Hf3Nb3Sn2B [P-62m] / DFT-r2SCAN / ΔEf -0.39 eV per atom
Sr2ZrO4 [Pbca] / DFT-r2SCAN / clamped-ion dielectric permittivity ε(∞) 3.84 / lowest optical phonon frequency at Γ 65 cm⁻¹ / max. Gamma-point phonon frequency (incl. LO/TO splitting) 781 cm⁻¹ / mean infrared-active phonon frequency 139 cm⁻¹
AlRh(BO3)2 [R-3], temperature: 300, grain: 20 / Boltzmann equation in r²SCAN / r2SCAN BTE lattice thermal conductivity at 300 K, averaged over x, y and z 43.48 W m⁻¹ K⁻¹ / r2SCAN BTE phonon thermal conductivity κph in the direction of poorest heat conduction at 300 K 35.30 W m⁻¹ K⁻¹ / ratio of maximum to minimum directional lattice thermal conductivity at 300 K from the Boltzmann transport equation with the r2SCAN functional 1.35 / r2SCAN Boltzmann-equation mean phonon linewidth relative to frequency at 300 K 0.5 % / off-diagonal share of the lattice thermal conductivity at 300 K from r2SCAN Boltzmann transport 1 % / lattice thermal conductivity κL at 300 K with 20 nm grains (r2SCAN) 10.5 W m⁻¹ K⁻¹
Rb2LiAlF6 [R-3m] / DFT-r2SCAN / total magnetic moment per atom 0.00 μB per atom
Ca5Au2Te2 [R-3m] / r²SCAN+rVV10 / crystal density 4.98 g/cc / energy above the lowest-energy combination of other phases 141 meV atom⁻¹ / crystal binding energy relative to isolated atoms 3.74 eV per atom / density of states at the Fermi level 0.41 per eV per atom
Ba2SnBi2 [Immm] / r²SCAN+rVV10 / total magnetic moment per atom 0.00 μB per atom
Sr2CaICl5 [Pca21] / r²SCAN+rVV10 / lowest optical phonon frequency at Γ 23 cm⁻¹ / max. Gamma-point phonon frequency (incl. LO/TO splitting) 270 cm⁻¹ / mean infrared-active phonon frequency 57 cm⁻¹
ZrCu2Zn [Fm-3m] / PBEsol with the coupling to phonons / Sommerfeld constant γ 4.07 mJ/(mol K²)
Ca4GeS5 [I4] / DFT-r2SCAN / ΔEf -1.99 eV per atom
KBi2NbO6 [P-3] / DFT-HSE06 / theoretical smallest direct band-gap energy Eg,dir 3.80 eV / crystal density 5.18 g/cc
Os2B3 [P63/mmc] / r²SCAN+rVV10 / width of the photon-energy range with indefinite permittivity 0.00 eV / CIELAB chroma C*ab 6 / lightness L* 68 / CIELAB a* 1 / yellowness (b*) -6 / minimum plasma energy over polarizations 3.73 eV
Tl2SrHfS4 [C2/c] / r²SCAN+rVV10 / DOS effective mass of electrons mde 2.00 m0 / electron effective mass in the lightest direction 0.79 m0 / maximum directional electron effective mass 3.40 m0 / energy separation to the next conduction band at the CBM 0.09 eV / density of states effective mass of holes mdh 0.38 m0 / minimum eigenvalue of the hole effective-mass tensor 0.20 m0
K2AuH2 [I4/mmm] / phonons alone in r²SCAN, at 300 K / electron MFP at 300 K from r²SCAN 6.4 nm
Nb2SnSb3 [Cm] / r²SCAN+rVV10 / ΔEf -0.27 eV per atom
Pd2Bi2Sb [R3m] / isotropic Eliashberg theory in PBEsol / superconducting transition temperature from isotropic Eliashberg theory 2.0 K
NbNi4Ga3 [Im-3m] / DFT-r2SCAN / total magnetic moment per atom 0.00 μB per atom